Computed values

[GW (G0W0 from PBE)] tetragonal strontium titanate (SrTiO3) in P4mm: calculated band gap = 3.3 eV [measured: SrTiO3 (Pm-3m): band gap 3.2 eV (298 K)]